## Pt2La2Ge3 (P2_1/m, no. 11), Y(La) center (9-fold site), 1 of 8 replaced
optB86b-vdW results
remark: doubtful: it includes the strain energy of another functional's geometry
ΔE_sub: 0.48 eV

## PtRhGe2 (Pmn2_1, no. 31), Ag(Rh) center, 1 of 8 replaced
MACE-MPA-0 (machine-learned potential) results
ΔE_sub: 1.62 eV

## OsLi4H6 (R-3c, no. 167), Co(Os) center, 1 of 4 replaced
r2SCAN+rVV10 results
ΔE_sub: 1.19 eV

## famatinite-type In0.25Ga0.75P, Cd(In) center, 1 of 4 replaced
PBEsol results
ΔE_sub: 0.94 eV

## Al5Ta4 (I4/mmm, no. 139), Sn(Al) center (next to 8 Al and 4 Ta), 1 of 15 replaced
PET-MAD-S 1.6 (machine-learned potential) results
ΔE_sub: 1.23 eV

## ZnNi4U (F-43m, no. 216), Mg(Zn) center, 1 of 4 replaced
LDA+SOC results
remark: doubtful: it includes the strain energy of another functional's geometry
ΔE_sub: 0.17 eV

## VAg3SSe3 (R3m, no. 160), P(S) center, 1 of 4 replaced
LAK results
remark: doubtful: it includes the strain energy of another functional's geometry
ΔE_sub: 1.64 eV

## GaPt3La2Si4 (C222, no. 21), Lu(La) center, 1 of 6 replaced
WC results
remark: doubtful: it includes the strain energy of another functional's geometry
ΔE_sub: 0.86 eV